Simulation summary

[HSE06] ZrIr2Si, (001)-oriented film, ca. 10 Å thick, in the ordered crystal's own setting, outermost Ir sites occupied by Co: computed energy gap = 0.00 eV
[HSE12] Co4InO8 in F-43m (remark: doubtful: the run may have ended in a false, metastable or unconverged electronic or spin state): computed energy gap = 0.00 eV
[r2SCAN+rVV10] SnGe5(001) surface in P21/m, H-capped slab of thickness 10.1 Å: computed energy gap = 0.24 eV
[r2SCAN] CsSrSbBr6 in P312: computed energy gap = 3.43 eV
[HLE17] TaW2Mo in F-43m, (110) surface, 6.7 Å film: computed energy gap = 0.00 eV
[HSE06] Au2Sn(110) surface in I4/mmm, t_film = 13.1 Å: computed energy gap = 0.00 eV
[HISS] Sc2NO(001) surface in C2/c, t_film = 8.9 Å: computed energy gap = 0.00 eV
[evGW0@r2SCAN] magnesium diiodide (MgI2) in P3m1, freestanding sheet, 1-layer slab: computed energy gap = 6.62 eV
[r2SCAN+SOC] Ta2W4Mo in Cm: computed energy gap = 0.00 eV
[HSE03] TaMoS2Te2 in Pm, sheet, 3 layers: computed energy gap = 0.00 eV
[HISS] Rh4InSn6 in I-42m, (001) surface, 14.5 Å film: computed energy gap = 0.00 eV
[LDA] AgIn2Sn2(110) surface in I4mm, t_film = 11.5 Å: computed energy gap = 0.00 eV